[DFT-r2SCAN] Li2MgIn intermetallic in Fm-3m: DOS at EF = 0.29 per eV per atom
[DFT-r2SCAN] V2Ir2Pd intermetallic in P4/mbm: DOS at EF = 0.76 per eV per atom
[DFT-r2SCAN] La2RhZn7 intermetallic in P-4m2: DOS at EF = 0.57 per eV per atom
[DFT-r2SCAN] CaMg11Rh in C2/m: DOS at EF = 0.49 per eV per atom
[DFT-r2SCAN] La2Ni2Zn intermetallic in P4/mbm: DOS at EF = 0.63 per eV per atom
[DFT-r2SCAN] Fe3Al intermetallic in P4/mmm: DOS at EF = 0.46 per eV per atom
[DFT-r2SCAN] Cu3Zn7 intermetallic in C2/m: DOS at EF = 0.21 per eV per atom
[r²SCAN+rVV10] silver uranium chloride (Ag5UCl12) in P-1: DOS at EF = 0.25 per eV per atom
[r²SCAN+rVV10] La2Au2Bi intermetallic in P4/mbm: DOS at EF = 0.44 per eV per atom
[DFT-r2SCAN] Ag5Zn4Sn intermetallic in P4/mmm: DOS at EF = 0.26 per eV per atom
[DFT-r2SCAN] Nb4InC2Se in P-6m2: DOS at EF = 0.37 per eV per atom
[DFT-r2SCAN] La3Pt2Au4 intermetallic in C2/m: DOS at EF = 0.54 per eV per atom
[r²SCAN+rVV10] strontium magnesium nitride (SrMgN) in Cmcm: DOS at EF = 0.29 per eV per atom
[r²SCAN+rVV10] hafnium titanium selenide (HfTi2Se6) in P-31m: DOS at EF = 0.053 per eV per atom
[DFT-r2SCAN] MnPd9Te2 in P4/mmm: DOS at EF = 0.67 per eV per atom
[DFT-r2SCAN] Y2C2Te in C2/c: DOS at EF = 0.20 per eV per atom
[DFT-r2SCAN] HfIrGe in P-62m: DOS at EF = 0.52 per eV per atom
[DFT-r2SCAN] NbFe6Ge6 in P6/mmm: DOS at EF = 0.49 per eV per atom
[DFT-r2SCAN] Fe4Pd5Pt intermetallic in P4/mmm: DOS at EF = 0.67 per eV per atom
[DFT-r2SCAN] La2Pd6Au in P-3m1: DOS at EF = 0.24 per eV per atom
[DFT-r2SCAN] calcium lanthanum gallium germanide (CaLaGaGe) in Amm2: DOS at EF = 0.38 per eV per atom
[DFT-r2SCAN] barium manganese arsenide (BaMn3As3) in P63/m: DOS at EF = 0.18 per eV per atom
[r²SCAN+rVV10] gallium bismuth antimonide (Ga2BiSb) in I-42d: DOS at EF = 0.003 per eV per atom
[DFT-r2SCAN] Ti5TaIn2 intermetallic in I4/mmm: DOS at EF = 0.70 per eV per atom